Relaxed structures from a DFT study of the bcc Mo(001) / 6.7 N atoms per nm² / bcc Mo(001) junction

They can include metastable forms and reference structures, such as a clean host or a free molecule. Learned potentials proposed many of the starting structures, and made any amorphous part.

One of the parted halves (Mo36N2), relaxed in r2SCAN with the first 18 atoms held:
38
Lattice="7.0454 0 0 2.8182 8.4545 0 0 0 35" pbc="T T F"
Mo 4.932 0.705 6.5
Mo 0.705 2.114 6.5
Mo 3.523 3.523 6.5
Mo 6.341 4.932 6.5
Mo 2.114 6.341 6.5
Mo 4.932 7.75 6.5
Mo 0 0 8.075
Mo 2.818 1.409 8.075
Mo 5.636 2.818 8.075
Mo 1.409 4.227 8.075
Mo 4.227 5.636 8.075
Mo 7.045 7.045 8.075
Mo 4.932 0.705 9.651
Mo 0.705 2.114 9.651
Mo 3.523 3.523 9.651
Mo 6.341 4.932 9.651
Mo 2.114 6.341 9.651
Mo 4.932 7.75 9.651
Mo 0.001 0.001 11.202
Mo 2.839 1.402 11.193
Mo 5.617 2.826 11.194
Mo 1.41 4.226 11.201
Mo 4.248 5.629 11.194
Mo 7.027 7.052 11.193
Mo 0.706 2.114 12.699
Mo 2.115 6.341 12.698
Mo 4.943 0.702 12.863
Mo 3.514 3.525 12.864
Mo 6.352 4.929 12.864
Mo 4.925 7.753 12.863
Mo 2.643 1.47 14.264
Mo 5.816 2.759 14.263
Mo 1.413 4.233 14.338
Mo 4.054 5.694 14.262
Mo 7.22 6.988 14.263
Mo 2.82 8.449 14.34
N 0.707 2.111 14.826
N 9.159 6.345 14.826

One of the parted halves (Mo48N2), relaxed in r2SCAN with the first 18 atoms held:
50
Lattice="7.0454 0 0 2.8182 8.4545 0 0 0 35" pbc="T T F"
Mo 0 0 24.368
Mo 2.818 1.409 24.368
Mo 5.637 2.818 24.368
Mo 1.409 4.227 24.368
Mo 4.227 5.636 24.368
Mo 7.046 7.045 24.368
Mo 4.932 0.704 25.944
Mo 0.705 2.114 25.944
Mo 3.523 3.523 25.944
Mo 6.341 4.932 25.944
Mo 2.114 6.341 25.944
Mo 4.932 7.75 25.944
Mo 0 0 27.519
Mo 2.818 1.409 27.519
Mo 5.637 2.818 27.519
Mo 1.409 4.227 27.519
Mo 4.227 5.636 27.519
Mo 7.046 7.045 27.519
N 0 0 16.046
N 1.409 4.226 16.045
Mo 0.705 2.114 16.52
Mo 9.158 6.339 16.52
Mo 5.109 0.645 16.595
Mo 3.349 3.581 16.596
Mo 6.516 4.871 16.596
Mo 4.757 7.809 16.596
Mo 2.811 1.411 17.993
Mo 5.644 2.816 17.993
Mo 4.221 5.638 17.992
Mo 7.054 7.043 17.992
Mo 1.41 4.227 18.167
Mo 2.819 8.453 18.167
Mo 4.912 0.711 19.677
Mo 0.705 2.112 19.667
Mo 3.543 3.515 19.677
Mo 6.321 4.938 19.677
Mo 2.114 6.34 19.668
Mo 4.952 7.742 19.677
Mo 0 -0.001 21.229
Mo 2.823 1.407 21.194
Mo 5.632 2.819 21.194
Mo 1.41 4.227 21.229
Mo 4.232 5.635 21.194
Mo 7.041 7.046 21.194
Mo 4.931 0.704 22.819
Mo 0.705 2.113 22.804
Mo 3.524 3.522 22.819
Mo 6.34 4.932 22.819
Mo 2.114 6.34 22.804
Mo 4.933 7.749 22.819

One of the parted halves (Mo42N2), relaxed in r2SCAN with the first 18 atoms held:
44
Lattice="7.0454 0 0 2.8182 8.4545 0 0 0 35" pbc="T T F"
Mo 4.932 0.705 6.5
Mo 0.705 2.114 6.5
Mo 3.523 3.523 6.5
Mo 6.341 4.932 6.5
Mo 2.114 6.341 6.5
Mo 4.932 7.75 6.5
Mo 0 0 8.075
Mo 2.818 1.409 8.075
Mo 5.636 2.818 8.075
Mo 1.409 4.227 8.075
Mo 4.227 5.636 8.075
Mo 7.045 7.045 8.075
Mo 4.932 0.705 9.651
Mo 0.705 2.114 9.651
Mo 3.523 3.523 9.651
Mo 6.341 4.932 9.651
Mo 2.114 6.341 9.651
Mo 4.932 7.75 9.651
Mo 7.043 0.001 11.247
Mo 2.818 1.409 11.22
Mo 5.639 2.817 11.247
Mo 8.452 4.228 11.247
Mo 4.227 5.637 11.22
Mo 7.048 7.045 11.247
Mo 4.956 0.698 12.797
Mo 7.727 2.122 12.797
Mo 3.523 3.523 12.801
Mo 6.364 4.925 12.797
Mo 9.136 6.349 12.797
Mo 4.932 7.751 12.802
Mo 2.818 1.41 14.278
Mo 4.227 5.637 14.279
Mo 0.004 0 14.453
Mo 5.633 2.819 14.453
Mo 1.411 4.227 14.453
Mo 7.044 7.047 14.454
Mo 4.762 0.761 15.861
Mo 0.875 2.06 15.861
Mo 3.525 3.526 15.937
Mo 6.174 4.985 15.86
Mo 2.281 6.286 15.86
Mo 4.932 7.747 15.938
N 2.817 1.407 16.4
N 4.226 5.635 16.401

One of the parted halves (Mo42N2), relaxed in r2SCAN with the first 18 atoms held:
44
Lattice="7.0454 0 0 2.8182 8.4545 0 0 0 35" pbc="T T F"
Mo 0 0 24.368
Mo 2.818 1.409 24.368
Mo 5.637 2.818 24.368
Mo 1.409 4.227 24.368
Mo 4.227 5.636 24.368
Mo 7.046 7.045 24.368
Mo 4.932 0.704 25.944
Mo 0.705 2.114 25.944
Mo 3.523 3.523 25.944
Mo 6.341 4.932 25.944
Mo 2.114 6.341 25.944
Mo 4.932 7.75 25.944
Mo 0 0 27.519
Mo 2.818 1.409 27.519
Mo 5.637 2.818 27.519
Mo 1.409 4.227 27.519
Mo 4.227 5.636 27.519
Mo 7.046 7.045 27.519
N 4.932 0.706 17.618
N 6.34 4.932 17.619
Mo 5.635 2.815 18.08
Mo 7.046 7.048 18.081
Mo 6.878 0.054 18.159
Mo 2.985 1.355 18.159
Mo 8.284 4.282 18.158
Mo 4.396 5.581 18.158
Mo 7.747 2.114 19.565
Mo 3.526 3.522 19.565
Mo 9.155 6.341 19.566
Mo 4.934 7.749 19.565
Mo 4.931 0.704 19.74
Mo 6.341 4.932 19.74
Mo 2.795 1.416 21.222
Mo 5.636 2.818 21.217
Mo 1.433 4.22 21.222
Mo 4.203 5.643 21.222
Mo 7.045 7.045 21.217
Mo 2.841 8.447 21.222
Mo 4.932 0.705 22.799
Mo 0.707 2.113 22.772
Mo 3.52 3.524 22.772
Mo 6.341 4.932 22.799
Mo 2.116 6.34 22.772
Mo 4.929 7.751 22.772

One of the parted halves (Mo36N3), relaxed in r2SCAN with the first 18 atoms held:
39
Lattice="7.0454 0 0 2.8182 8.4545 0 0 0 35" pbc="T T F"
Mo 4.932 0.705 6.5
Mo 0.705 2.114 6.5
Mo 3.523 3.523 6.5
Mo 6.341 4.932 6.5
Mo 2.114 6.341 6.5
Mo 4.932 7.75 6.5
Mo 0 0 8.075
Mo 2.818 1.409 8.075
Mo 5.636 2.818 8.075
Mo 1.409 4.227 8.075
Mo 4.227 5.636 8.075
Mo 7.045 7.045 8.075
Mo 4.932 0.705 9.651
Mo 0.705 2.114 9.651
Mo 3.523 3.523 9.651
Mo 6.341 4.932 9.651
Mo 2.114 6.341 9.651
Mo 4.932 7.75 9.651
Mo 7.038 0.016 11.216
Mo 2.833 1.397 11.185
Mo 5.612 2.799 11.198
Mo 1.424 4.213 11.186
Mo 4.239 5.637 11.215
Mo 7.047 7.07 11.195
Mo 0.714 2.112 12.72
Mo 6.352 4.919 12.74
Mo 9.146 6.337 12.716
Mo 4.93 0.704 12.883
Mo 3.509 3.516 12.871
Mo 4.924 7.758 12.87
Mo 2.65 1.455 14.293
Mo 5.873 2.889 14.341
Mo 8.469 4.352 14.335
Mo 7.108 6.867 14.31
Mo 4.231 5.613 14.37
Mo 9.809 8.399 14.362
N 0.677 1.956 14.824
N 2.218 6.336 14.812
N 6.118 4.993 14.856

One of the parted halves (Mo48N), relaxed in r2SCAN with the first 18 atoms held:
49
Lattice="7.0454 0 0 2.8182 8.4545 0 0 0 35" pbc="T T F"
Mo 0 0 24.368
Mo 2.818 1.409 24.368
Mo 5.637 2.818 24.368
Mo 1.409 4.227 24.368
Mo 4.227 5.636 24.368
Mo 7.046 7.045 24.368
Mo 4.932 0.704 25.944
Mo 0.705 2.114 25.944
Mo 3.523 3.523 25.944
Mo 6.341 4.932 25.944
Mo 2.114 6.341 25.944
Mo 4.932 7.75 25.944
Mo 0 0 27.519
Mo 2.818 1.409 27.519
Mo 5.637 2.818 27.519
Mo 1.409 4.227 27.519
Mo 4.227 5.636 27.519
Mo 7.046 7.045 27.519
N 1.409 4.225 16.036
Mo 5.103 0.716 16.633
Mo 0.769 2.266 16.604
Mo 3.392 3.598 16.614
Mo 6.47 4.854 16.614
Mo 9.092 6.186 16.604
Mo 4.758 7.737 16.633
Mo 2.818 1.396 17.989
Mo 5.639 2.804 18.027
Mo 4.223 5.649 18.027
Mo 7.045 7.057 17.989
Mo 2.817 8.454 18.044
Mo 1.408 4.227 18.189
Mo 4.925 0.702 19.676
Mo 0.701 2.09 19.685
Mo 3.543 3.509 19.681
Mo 6.319 4.944 19.68
Mo 9.161 6.363 19.685
Mo 4.938 7.751 19.676
Mo 0 0 21.214
Mo 2.822 1.404 21.192
Mo 5.635 2.815 21.209
Mo 1.409 4.227 21.227
Mo 4.228 5.638 21.209
Mo 7.041 7.049 21.191
Mo 4.931 0.704 22.82
Mo 7.748 2.113 22.816
Mo 3.526 3.52 22.82
Mo 6.338 4.934 22.82
Mo 2.115 6.341 22.816
Mo 4.932 7.75 22.82
